First-principles data

B3LYP-D4/C-PCM with no outer waters run on [In(C₂H₃O₂)₂(H₂O)₄]⁺ in aqueous solution, octahedral, singlet, ligand bound by 2 carboxyl O; ligand, in any protonation state: acetate finished: minimum In–O_carboxyl bond distance = 2.133 Å, greatest interatomic distance between indium and a carboxyl oxygen bonded to it = 2.147 Å, shortest In–O(water) distance = 2.201 Å, longest In–O(aqua) distance = 2.249 Å